DFT results

Crystal & Symmetry & System & Method & Remark & Result \\
\hline
trimolybdenum silicide & Pm-3n, #223 & C_i center, p(CH4) = p(H2) = 1 bar, assuming no compound formation & RPBE on rescaled r²SCAN geometries & not checked against measurements & log10 of the carbon solubility (atoms per host atom) at 100 °C -53.7; log10 of the carbon solubility (atoms per host atom) at 400 °C -27.1; log10 of the carbon solubility (atoms per host atom) at 800 °C -14.6 \\
monoclinic HfO2(001) film on an amorphous SiO2 substrate & - & O atom (bonded to 1 Si at 1.62 Å and 1 Hf at 1.97 Å with an angle of 105°; 3.2 Å from the defect's centre; 0.4 Å into the amorphous SiO2 from the interface) at an O vacancy with 2 Al in place of 2 Hf beside it (charge -2; 1.3 Å into the monoclinic HfO2 from the interface) in a stack & HSE06 hybrid DFT & one small model of the interface; includes a wider rearrangement of the stack & IAO atomic charge of oxygen in the electronic ground state -0.83 e \\
V_O near the interface of m-ZrO2 (001) over amorphous SiO2 & - & 0.6 Å from interface 2 in a-SiO2, coordinated by 1 Si and 1 Zr & HISS & one site in one model; a metastable level in HSE06; not converged with the cell's size; the same calculation in HSE06 missed its lab check & defect level (+2/+1) measured from the valence band edge of monoclinic ZrO2 4.79 eV \\
amorphous In-Ga-Zn oxide (In:Ga:Zn = 1:3:6) & - & O atom (bonded to 1 Ga and 3 Zn; 3.15 Å from the defect) at interstitial H (charge -1; as H on metal; nearest metals Zn at 1.7 Å, Zn at 1.9 Å, Zn at 2.0 Å, Zn at 3.1 Å and Zn at 3.4 Å) & r2SCAN meta-GGA & such values missed their lab check; a learned potential made the glass; usually not the lowest form at this charge; includes a lasting rearrangement of the glass & C_Q (e²qQ/h) of ¹⁷O -2.53 MHz; asymmetry parameter of the nuclear quadrupole interaction 0.57 \\
amorphous In-Ga oxide (In:Ga = 2:1) & - & O atom (neighbours Ga at 1.91 Å (which has 5 O), In at 2.00 Å (5 O), In at 2.11 Å (6 O); 2.51 Å from the defect) at interstitial H (charge -1; as H on metal; nearest metals In at 1.8 Å, In at 1.9 Å, In at 2.9 Å, In at 3.0 Å and Ga at 3.7 Å) & r2SCAN meta-GGA & not checked against measurements; a learned potential made the glass; usually not the lowest form at this charge; without the cell's charged background, about 0.2 eV higher per unit of positive charge; with the core hole its sign may differ & initial-state ΔBE(O 1s) vs. the O mean in the defect-free film -0.79 eV; ΔE_B(O 1s, initial state) with respect to the same site in the defect-free cell -0.76 eV \\
amorphous Ga-Zn mixed oxide with a molar Ga-to-Zn ratio of 2:1 & - & Zn atom (bonded to 5 O; to 4 O without the defect; 3.20 Å from the defect) at interstitial H (charge -1; as H on metal; nearest metals Ga at 1.6 Å, Ga at 2.7 Å, Zn at 2.8 Å, Zn at 3.0 Å and Ga at 3.0 Å) & r2SCAN meta-GGA & such values missed their lab check; a learned potential made the glass; usually not the lowest form at this charge; includes a lasting rearrangement of the glass; the sign means little, as η is near 1 & ⁶⁷Zn quadrupole coupling C_Q (eQV_zz/h) 9.5 MHz; asymmetry parameter of the nuclear quadrupole interaction 0.90 \\
monoclinic HfO2(001) film with Ti3AlC(001) top and bottom electrodes & - & C on O's site (1.5 Å outside the electrode's outer plane; nearest its centre are C at 0.0 Å, Al at 2.0 Å and Hf at 2.1 Å) in a stack & PBEsol on r²SCAN geometries & atoms' shifts narrowly missed their lab check; one small model of the interface; atoms move off their sites; the stack's own moments are left out & initial-state ΔBE(O 1s) due to the defect (single atom, lower ΔBE of 2 site types 3.2 Å from defect center) -0.29 eV; initial-state O 1s BE shift due to the defect for the atom with the higher of 2 distinct values 3.2 Å from its center -0.13 eV; initial-state O 1s XPS shift produced by the defect at a single atomic site 3.3 Å from its center -0.29 eV; initial-state Al 2p XPS shift produced by the defect at a single atomic site 3.3 Å from its center -0.19 eV; initial-state O 1s XPS shift produced by the defect at a single atomic site 3.4 Å from its center -0.17 eV; initial-state O 1s XPS shift produced by the defect at a single atomic site 3.6 Å from its center -0.02 eV \\
amorphous-phase InGaZnO4 & - & O atom (bonded to 2 In and 1 Zn; 3.61 Å from the defect) at an O vacancy (charge +2; the missing O was bonded to 2 Ga and 1 Zn; nearest metals Zn at 2.1 Å, Ga at 2.4 Å, Zn at 2.9 Å, Ga at 2.9 Å and In at 3.1 Å) & LAK on r²SCAN geometries & such values missed their lab check; a learned potential made the glass & C_Q (e²qQ/h) of ¹⁷O 3.57 MHz \\
pristine p(2×2)-reconstructed Ge(100) with buckled dimers & - & surface Ge atom (bonded to 3 Ge, and to N of the adsorbate; 0.6 Å below the adsorbate-free surface's top heavy atom) beside intact adsorbed benzotriazole, at a coverage of 0.78/nm² & PBEsol ΔSCF on r²SCAN+rVV10 geometries & its lab check passed, but had no case like this; a 3p hole stands in for the 3d one & Ge 3d5/2 BE (vs. E_vac of the adsorbate-free surface, one-point calibration to experiment) 34.19 eV; Ge 3d5/2 CLS relative to the substrate component 0.36 eV \\
V_O near the Al2O3/InP(001) interface (In-terminated InP) & - & 5.8 Å into the amorphous Al2O3 from interface 1, the upper cation-terminated (001) face of InP against Al2O3, at a site bonded to 3 Al & TASK & one site in one model; shallow levels aren't counted; a nearby site is lower; a lower state of another sort isn't counted; a lower structure may be missing & stable charge state across the InP band gap 2 e \\
product complex of the gas-phase ligand exchange Ir(acac)(cod) + BCl3 → Ir(cod)Cl + BCl2OC(CH3)(CHC(CH3)(O)) & - & singlet; acac: acetylacetonate, cod: 1,5-cyclooctadiene & ωB97M-V//ωB97X-D3(BJ) & not checked against measurements & enthalpy minus the summed enthalpies of the isolated reactants, all at 298 K -145.1 kJ mol⁻¹ \\
amorphous Al2O3 with 7.2 F atoms/nm² & - & surface Al atom (bonded to F and 3 O, and to O of the adsorbate; 1.5 Å below the adsorbate-free surface's top heavy atom) beside intact adsorbed AlMe2(OiPr), at a coverage of 0.90/nm² & r²SCAN ΔSCF on r²SCAN+rVV10 geometries & its lab check passed, but had no case like this; one small patch, and a learned potential made the glass; the surface is metastable, as it has a lower form; its calibration, in a metal, may not carry over; a bond of the surface opens & Al 2p3/2 BE (vs. E_vac of the adsorbate-free surface, one-point calibration to experiment) 81.59 eV \\
O/GaAs(110) (single adatom, bare surface) & - & - & rev-vdW-DF2 & not checked against measurements & E_ad, free-atom reference (negative for exothermic adsorption) -4.633 eV \\
RuAl & Pm-3m & kink in the step along [1-11] on the (110) surface, unreconstructed, from the vicinal (6 5 -2) surface with kinks 8.6 Å apart and terraces 8.0 Å wide, the sort of kink that has 0.5 more Al atoms than the crystal and its terraces would have & GGA-PBEsol & - & number of extra broken bonds per kink relative to the straight step (3.09 Å cutoff) 1.33 \\
gas-phase proton-transfer reaction SnCl2I2 + HI → SnClI3 + HCl & - & - & transition-state theory with Eckart tunneling on PW6B95-D3(BJ)//ωB97X-D3(BJ) & the same calculation in ωB97M-V missed its lab check on rates & log10 of the high-pressure-limit rate constant (cm³ molecule⁻¹ s⁻¹) at 100 °C -23.2; log10 of the high-pressure-limit rate constant (cm³ molecule⁻¹ s⁻¹) at 200 °C -21.2; log10 of the high-pressure-limit rate constant (cm³ molecule⁻¹ s⁻¹) at 300 °C -19.8; log10 of the high-pressure-limit rate constant (cm³ molecule⁻¹ s⁻¹) at 400 °C -18.9 \\
bare Si(100), with buckled dimers (p(2×2)) & - & N atom (bonded to 2 C and Ta; one of 3 alike) of intact adsorbed Ta(NMe2)5, coverage 0.85 per nm² & r²SCAN ΔSCF on r²SCAN+rVV10 geometries & not checked against measurements; partly dissociated, with a bond stretched by over 18%; at best metastable, as a reacted form is lower; less sure, as electrons probably drifted into a level that the hole pulls down & N 1s binding energy shift with respect to N bonded to 2 C and Ta in gaseous pentakis(dimethylamido)tantalum, average of 5 such atoms 1.94 eV; screening part of the nitrogen 1s chemical shift, ref. N bound to 2 C and Ta in gaseous PDMAT, averaged over 5 such atoms -1.58 eV \\